1. TiVO4 (space group I-4m2), started as Pmn21: r2SCAN (remark: doubtful: it includes the strain energy of another functional's geometry) energy relative to the Pmc21 phase -9.22 meV per atom